Computed values

When 4H-Ag is calculated with r²SCAN (remark: not checked against measurements), the combined area of the spin-up and spin-down Fermi surfaces is 35.6 Å⁻², the v$_F$ (Fermi-surface average) is 14.8 ×10⁵ m/s and the density of states at the Fermi level is 0.266 states/(eV atom).

We ran r²SCAN on α-Al$_3$Y (remark: not checked against measurements) and found that its combined area of the spin-up and spin-down Fermi surfaces is 17.0 Å⁻², its v$_F$ (Fermi-surface average) is 7.13 ×10⁵ m/s and its density of states at the Fermi level is 0.318 states/(eV atom).

We ran TASK on C15 ZrMo$_2$ (remark: not checked against measurements) and found that its combined area of the spin-up and spin-down Fermi surfaces is 25.4 Å⁻², its v$_F$ (Fermi-surface average) is 6.78 ×10⁵ m/s and its density of states at the Fermi level is 0.469 states/(eV atom).

We ran LAK on fluorite-type PtAl2 in Fm-3m (remark: not checked against measurements) and found that its combined area of the spin-up and spin-down Fermi surfaces is 37.4 Å⁻², its v$_F$ (Fermi-surface average) is 11.3 ×10⁵ m/s and its density of states at the Fermi level is 0.375 states/(eV atom).

When ordered Mg$_{0.5}$Zn$_{0.5}$Ag in No. 225 is calculated with r2SCAN + SOC (remark: not checked against measurements), the combined area of the spin-up and spin-down Fermi surfaces is 34.5 Å⁻², the v$_F$ (Fermi-surface average) is 14.3 ×10⁵ m/s and the density of states at the Fermi level is 0.252 states/(eV atom).

We ran PBEsol on LuPdIn in P-62m (remark: not checked against measurements) and found that its combined area of the spin-up and spin-down Fermi surfaces is 20.5 Å⁻², its v$_F$ (Fermi-surface average) is 4.89 ×10⁵ m/s and its density of states at the Fermi level is 0.708 states/(eV atom).

We ran HSE06 on ScGe2 in Cmcm (remark: not checked against measurements) and found that its combined area of the spin-up and spin-down Fermi surfaces is 23.8 Å⁻², its v$_F$ (Fermi-surface average) is 9.46 ×10⁵ m/s and its density of states at the Fermi level is 0.316 states/(eV atom).

We ran r2SCAN (VASP) on L12 LaSn3 in Pm-3m (remark: not checked against measurements; the lattice has imaginary phonons at 295 K in one or more functionals) and found that its combined area of the spin-up and spin-down Fermi surfaces is 33.6 Å⁻², its v$_F$ (Fermi-surface average) is 9.44 ×10⁵ m/s and its density of states at the Fermi level is 0.698 states/(eV atom).

We ran RPBE on half-Heusler MgAuSn in F-43m (remark: not checked against measurements) and found that its combined area of the spin-up and spin-down Fermi surfaces is 23.7 Å⁻², its v$_F$ (Fermi-surface average) is 10.3 ×10⁵ m/s and its density of states at the Fermi level is 0.359 states/(eV atom).

We ran PBEsol on B20 PtAl in No. 198 (remark: not checked against measurements) and found that its combined area of the spin-up and spin-down Fermi surfaces is 8.28 Å⁻², its v$_F$ (Fermi-surface average) is 5.94 ×10⁵ m/s and its density of states at the Fermi level is 0.149 states/(eV atom).

When AuCu3-type YIn3 in Pm-3m is calculated with r²SCAN (remark: not checked against measurements), the combined area of the spin-up and spin-down Fermi surfaces is 27.1 Å⁻², the v$_F$ (Fermi-surface average) is 9.74 ×10⁵ m/s and the density of states at the Fermi level is 0.489 states/(eV atom).

When MgNiGe in No. 62 is calculated with PBEsol (remark: not checked against measurements), the combined area of the spin-up and spin-down Fermi surfaces is 21.7 Å⁻², the v$_F$ (Fermi-surface average) is 6.00 ×10⁵ m/s and the density of states at the Fermi level is 0.384 states/(eV atom).

We ran r2SCAN + SOC on Mo$_3$B$_2$ in No. 127 (remark: not checked against measurements) and found that its combined area of the spin-up and spin-down Fermi surfaces is 33.9 Å⁻², its v$_F$ (Fermi-surface average) is 6.00 ×10⁵ m/s and its density of states at the Fermi level is 0.452 states/(eV atom).

When CrB-type YSi is calculated with r²SCAN (remark: not checked against measurements), the combined area of the spin-up and spin-down Fermi surfaces is 17.2 Å⁻², the v$_F$ (Fermi-surface average) is 5.20 ×10⁵ m/s and the density of states at the Fermi level is 0.476 states/(eV atom).

We ran r2SCAN + SOC on CaPt$_5$ in No. 191 (remark: not checked against measurements) and found that its combined area of the spin-up and spin-down Fermi surfaces is 21.8 Å⁻², its v$_F$ (Fermi-surface average) is 5.55 ×10⁵ m/s and its density of states at the Fermi level is 0.488 states/(eV atom).

When MAX-phase Ti$_2$AlN is calculated with RPBE (remark: not checked against measurements), the combined area of the spin-up and spin-down Fermi surfaces is 21.1 Å⁻², the v$_F$ (Fermi-surface average) is 3.97 ×10⁵ m/s and the density of states at the Fermi level is 0.498 states/(eV atom).

When rock-salt NbC in Fm-3m is calculated with HSE06 (remark: not checked against measurements), the combined area of the spin-up and spin-down Fermi surfaces is 42.6 Å⁻², the v$_F$ (Fermi-surface average) is 9.95 ×10⁵ m/s and the density of states at the Fermi level is 0.301 states/(eV atom).

We ran HSE06 on Mg2Ni3P in R-3m (remark: not checked against measurements) and found that its combined area of the spin-up and spin-down Fermi surfaces is 27.9 Å⁻², its v$_F$ (Fermi-surface average) is 6.75 ×10⁵ m/s and its density of states at the Fermi level is 0.399 states/(eV atom).

When Heusler MgNi$_2$In is calculated with r2SCAN + SOC (remark: not checked against measurements), the combined area of the spin-up and spin-down Fermi surfaces is 40.0 Å⁻², the v$_F$ (Fermi-surface average) is 6.64 ×10⁵ m/s and the density of states at the Fermi level is 0.561 states/(eV atom).

When CsCl-type MgAu is calculated with PBEsol (remark: not checked against measurements), the combined area of the spin-up and spin-down Fermi surfaces is 35.2 Å⁻², the v$_F$ (Fermi-surface average) is 13.9 ×10⁵ m/s and the density of states at the Fermi level is 0.277 states/(eV atom).

We ran TASK on B2 PdAl (remark: not checked against measurements) and found that its combined area of the spin-up and spin-down Fermi surfaces is 37.3 Å⁻², its v$_F$ (Fermi-surface average) is 12.3 ×10⁵ m/s and its density of states at the Fermi level is 0.269 states/(eV atom).

When ScCo2Si2 in I4/mmm is calculated with PBEsol (remark: not checked against measurements), the combined area of the spin-up and spin-down Fermi surfaces is 22.0 Å⁻², the v$_F$ (Fermi-surface average) is 4.48 ×10⁵ m/s and the density of states at the Fermi level is 0.525 states/(eV atom).

When Li$_2$Pt in No. 191 is calculated with r2SCAN + SOC (remark: not checked against measurements; the lattice has imaginary phonons at 295 K in one or more functionals), the combined area of the spin-up and spin-down Fermi surfaces is 22.0 Å⁻², the v$_F$ (Fermi-surface average) is 8.89 ×10⁵ m/s and the density of states at the Fermi level is 0.227 states/(eV atom).

When L12 VRh$_3$ is calculated with RPBE (remark: not checked against measurements), the combined area of the spin-up and spin-down Fermi surfaces is 32.7 Å⁻², the v$_F$ (Fermi-surface average) is 5.48 ×10⁵ m/s and the density of states at the Fermi level is 0.604 states/(eV atom).